With rev-vdW-DF2, we obtain for the reaction PH2* → PH* + H* on Ir(111) a P-H bond length in the transition state (breaking bond) of 1.50 angstrom, an imaginary frequency of the transition state (magnitude, rigid slab) of 359 cm^-1, a Bader charge on the adsorbate in the transition state (net) of 0.22 e and a ZPE correction to E_a,fwd of -0.07 eV.

Calculations on splitting of chemisorbed PH3 into adsorbed PH2 and a hydrogen adatom on Si-terminated Mo3Si(110) with rev-vdW-DF2 yield a P-H bond length in the transition state (breaking bond) of 1.91 angstrom, an imaginary frequency of the transition state (magnitude, rigid slab) of 394 cm^-1, a Bader charge on the adsorbate in the transition state (net) of -0.39 e and a ZPE correction to E_a,fwd of -0.10 eV.

With rev-vdW-DF2, we obtain for the reaction PH2* → PH* + H* on Ru/Si-terminated CsCl-type RuSi(110) a P-H bond length in the transition state (breaking bond) of 1.60 angstrom, an imaginary frequency of the transition state (magnitude, rigid slab) of 188 cm^-1, a Bader charge on the adsorbate in the transition state (net) of -0.33 e and a ZPE correction to E_a,fwd of -0.09 eV.